{"compound": "ordered WSe0.5Te1.5", "space_group": "C2/m, #12", "system": "two-dimensional crystal, 1 layer", "method": "HSE06@PBE", "remark": "doubtful", "valence band maximum below the vacuum level [eV]": 4.75}
{"compound": "6H-lead(II) iodide", "system": "two-dimensional crystal, 1 layer", "method": "HSE06@PBE", "valence band maximum below the vacuum level [eV]": 6.79}